First-principles data

When the monoclinic ordered W0.5Mo0.5(0 0 1) surface [P2_1/m] (10.4 Å film) is calculated with PBE, the surface energy σ is 2.98 J/m².